We ran r2SCAN on Al13Ru4 (C2/m) and found that its Drude plasma energy ħΩ_p is 3.20 eV, its Fermi-surface rms average of vF is 4.71 ×10⁵ m/s, its λ × ρ0 is 24.4 ×10⁻¹⁶ Ω m², its lowest plasma frequency ωp is 1.86 eV, its maximum plasma frequency is 4.73 eV and its electrical resistivity times electron mean free path (ρ·λ) for transport along the best axis is 12.3 ×10⁻¹⁶ Ω m².
When NaNpPo2 (R-3m) is calculated with r2SCAN+rVV10, the magnetization M is 1.0 Bohr magnetons per atom.